Computed values

PbYCuS3 (Pnma) by r²SCAN -> density ρ 5.79 g cm⁻³, energy above the convex hull of competing phases -17 meV/atom, cohesive energy (E$_{coh}$) 4.59 eV per atom; vs measured: PbYCuS3 (orthorhombic): density 5.818 g/cm³ (calculated from lattice parameters, X-ray diffraction)
N2 O2 Sr1 Th2 (R-3m) by r2SCAN+rVV10 -> density ρ 8.81 g cm⁻³, energy above the convex hull of competing phases 46 meV/atom, cohesive energy (E$_{coh}$) 6.96 eV per atom
I3 Rb1 Ti1 (P6$_{3}$/mmc) by r2SCAN+rVV10 -> density ρ 4.52 g cm⁻³, energy above the convex hull of competing phases -5 meV/atom, cohesive energy (E$_{coh}$) 3.26 eV per atom
KCaBr3 (Pm-3m) by r²SCAN -> density ρ 2.92 g cm⁻³, energy above the convex hull of competing phases 69 meV/atom
alpha-gallium germanium telluride by r2SCAN+rVV10 -> density ρ 5.39 g cm⁻³, energy above the convex hull of competing phases -1 meV/atom, cohesive energy (E$_{coh}$) 3.48 eV per atom; vs measured: density 5.3 g/cm³ (rhombohedral, directly measured, below X-ray density)
Pt3 Ta3 Ti2 (P6$_{3}$/mcm) by r²SCAN -> density ρ 15.23 g cm⁻³, energy above the convex hull of competing phases 138 meV/atom, cohesive energy (E$_{coh}$) 6.88 eV per atom, density of states at the Fermi level 0.97 per eV per atom
LiPdS (Cmme) by r²SCAN -> density ρ 4.81 g cm⁻³, energy above the convex hull of competing phases 188 meV/atom, cohesive energy (E$_{coh}$) 3.61 eV per atom, density of states at the Fermi level 0.35 per eV per atom
Li1 Mo1 S2 (P-1) by r²SCAN -> density ρ 4.50 g cm⁻³, energy above the convex hull of competing phases 12 meV/atom, cohesive energy (E$_{coh}$) 4.42 eV per atom
B2 Ir1 Os1 Y1 (Fdd2) by r²SCAN -> density ρ 11.22 g cm⁻³, energy above the convex hull of competing phases -30 meV/atom, cohesive energy (E$_{coh}$) 7.07 eV per atom, density of states at the Fermi level 0.21 per eV per atom
Al2 O8 P1 V1 (P2$_{1}$2$_{1}$2) by r²SCAN -> density ρ 2.24 g cm⁻³, cohesive energy (E$_{coh}$) 5.99 eV per atom
Nb6IrSi (C2) by r²SCAN -> density ρ 9.27 g cm⁻³, energy above the convex hull of competing phases 161 meV/atom, cohesive energy (E$_{coh}$) 6.63 eV per atom, density of states at the Fermi level 0.72 per eV per atom
RbBi2BrF6 (P-3m1) by r2SCAN+rVV10 -> density ρ 6.63 g cm⁻³, energy above the convex hull of competing phases 26 meV/atom, cohesive energy (E$_{coh}$) 3.79 eV per atom